Formula & Symmetry & System & Theory & Result \\
\hline
Sr$_{5}$InGa$_{5}$ intermetallic & P-6m2, hexagonal & neutral Ga vacancy defect (4-fold site), supercell of 33 atoms & HISS & density of states within about 0.4 eV of the Fermi energy 0.429 states/eV per atom \\
CuIn$_{2}$Se$_{3}$Cl(010) surface & Cm, monoclinic & slab thickness = 10.2 Å & HSE06 & electron affinity 4.3 eV \\